Calculated properties

Within r2SCAN, dissolved Be in TaN (P-6m2) (rich limits set by the pure elements or spontaneous vacancies, ignoring other compounds) (remark: this method missed its lab check; this route is in doubt) is found to have an equilibrium activation energy of diffusion by Ta vacancies, from its most stable site (Ta-rich) of 5.69 eV and an equilibrium activation energy of diffusion by Ta vacancies, from its most stable site (N-rich) of 2.60 eV.